DFT results

We ran ωB97M-V//r2SCAN+rVV10 on the reaction O-H* + RuCp2 → O-Ru(C5H5)* + CpH (RuCp2 = bis(cyclopentadienyl)ruthenium) at a full inhibitor layer of butylphosphonic acid (bound by BuPO3H2 + OH* → PC4H10O3* + H2O; 3.4 per nm²), less one molecule per cell, on non-crystalline SiO2 with 4.1 surface OH groups per square nanometer (1.45 nm² cell) (remark: not checked against measurements; an unconfirmed saddle; one patch of a glass that a learned potential made; the slab has a lower form) and found that its transition-state level, with the zero of energy at the separated reactants is 1.46 eV, its reaction barrier from the adsorbed state is 2.51 eV and its TS energy on the inhibited surface relative to that on the uninhibited surface, each at its best site is 0.65 eV.